DFT results

## RhAsTe, thin (001)-oriented layer, thickness ~12 Å, P replacing the outermost As atoms
HISS results
theoretical band gap: 0.71 eV

## NbNiAl₂ (space group P4/mmm, #123)
DFT (PBEsol) results
bulk modulus K: 163 GPa

## Ti₃Ag₃S₈ (space group R3̄m, #166), neutral S vacancy defect (Vac(S)) (next to 1 Ag and 3 Ti), supercell size: 28 atoms, reference: pure elements
PET-OMat-S (machine-learned potential) results
formation energy: 2.11 eV

## RhPt₅Zn₆ (space group P2/m, #10), neutral Pt vacancy defect (Vac(Pt)) (next to 4 Pt and 8 Zn), periodic cell with 24 atoms
TM results
N(E) within ~0.4 eV of EF: 0.281 states/eV per atom

## CdZn₂S₂Se (space group R3m, #160), (112̄0) surface plane, 7.9 Å thin film
PET-MAD-S 1.6 (machine-learned potential) results
surface energy γ: 0.32 J/m²

## Mg₄Au₂In (space group R3̄m, #166), (101̄1) surface plane, 11.9 Å thin film
DFT (PBEsol) results
N(E) within ~0.2 eV of EF: 0.434 states/eV per atom

## MoNiAs (space group P6̄2m, #189), (101̄0) surface plane, 15.5 Å thin film
DFT (r2SCAN) results
surface energy γ: 1.80 J/m²

## BiSb₂GaSe₆, neutral Se-on-Sb antisite defect (Se(Sb)) (6-fold site) in a sheet, supercell size: 20 atoms, reference: pure elements
DFT-LDA results
remark: doubtful: it includes the strain energy of another functional's geometry
formation energy: 1.20 eV

## Li₃CeSb₂ (space group P3̄m1, #164), (101̄0) surface plane, 15.7 Å thin film
hybrid DFT (HSE06) results
ionisation energy: 4.09 eV

## Nb3Se4 (space group P63/m), Lu substituting for Nb, 1 in 12
hybrid DFT (HSE06) results
N(E) within ~0.4 eV of EF: 0.182 states/eV per atom

## W₂RuB₂ (space group P4/mbm, #127)
DFT (PBEsol) results
N(E) within ~0.4 eV of EF: 0.574 states/eV per atom

## Ag₃CuAl₃ (space group I4mm, #107), (110) surface plane, 8.4 Å thin film
r2SCAN+rVV10 results
surface energy γ: 1.20 J/m²

## Hf₃Cu₆Ga₅ (space group C2/m, #12), neutral Ga vacancy defect (Vac(Ga)) (5-fold site), supercell size: 28 atoms, reference: pure elements
DFT (PBEsol) results
formation energy: 2.17 eV

## WAl3 (space group Fmmm)
OFR2 results
N(E) within ~0.4 eV of EF: 0.649 states/eV per atom

## RbTlI2 (space group R-3m), (10-10) surface, 5.8 Å film
DFT (r2SCAN) results
remark: doubtful: a label or description may not fit the structure that was computed
conduction band minimum below the vacuum level: 2.38 eV

## Ca₃Mg₄ (space group P6₃/m, #176), (0001) surface plane, 10.9 Å thin film
DFT (r2SCAN) results
workfunction: 3.25 eV

## Ti₃Pt₄Si₄ (space group Immm, #71)
DFT (PBEsol) results
theoretical band gap: 0.00 eV

## BaMg₅Ga₂ (space group Immm, #71), (010) surface plane, 12.2 Å thin film
hybrid DFT (HSE06) results
workfunction: 3.23 eV

## MgCdS₂ (space group Pmmn, #59), (010) surface plane, 15.9 Å thin film
DFT (r2SCAN) results
theoretical band gap: 1.83 eV

## Y₈Ge₃SbTe₄ (space group R3̄m, #166), neutral Te-on-Ge antisite defect (Te(Ge)), supercell size: 32 atoms, reference: pure elements
MACE-MPA-0 (machine-learned potential) results
formation energy: -0.91 eV

## Ir₃Co (space group Imm2, #44), (100) surface plane, 8.1 Å thin film
DFT (r2SCAN) results
magnetic moment per atom: 0.83 Bohr magnetons per atom

## Cu₄ZnAl (space group C2/m, #12)
DFT (r2SCAN) results
lattice parameter along the a axis: 8.288 Å
b-axis length: 3.474 Å
unit-cell parameter c: 5.365 Å

## YRu₄Sn₆ (space group I4̄2m, #121), (001) surface plane, 14.7 Å thin film
DFT (r2SCAN) results
surface energy γ: 1.53 J/m²

## Ni3Sn-type La₃Al, (0001) surface plane, 8.1 Å thin film
DFT (r2SCAN) results
surface energy γ: 0.87 J/m²